DFT results

We ran HISS on an O vacancy with added NH near the interface of amorphous HfO2 on amorphous In2O3 (5.4 Å into the amorphous HfO2 from interface 1) (remark: one site in one model; a nearby site is lower; a lower state of another sort isn't counted; a lower structure may be missing; the passivant doesn't stay bonded at the defect; includes a wider rearrangement of the stack; an unsure charge correction; its depth differs with its charge; not checked against measurements) and found that its reaction energy for passivation with N2 and H2 molecules as sources and sinks of atoms (negative if exothermic), EF at mid-gap of amorphous In2O3 is -1.67 eV and its passivation reaction energy using NH3 as the source and giving off H2 (negative for exothermic), with EF at mid-gap of amorphous In2O3 is -0.44 eV.
We ran HISS on a V_O–NH complex near the a-SiO2/β-Ga2O3(-201) interface (interface 1, 1.0 Å deep in β-Ga2O3) (remark: one site in one model; not checked against measurements) and found that its passivation reaction energy (negative if exothermic) exchanging atoms with N2 molecules and H2 molecules (Fermi level at mid-gap of β-Ga2O3) is -1.58 eV and its passivation reaction energy (negative if exothermic) from NH3, releasing H2 (Fermi level at mid-gap of β-Ga2O3) is -0.36 eV.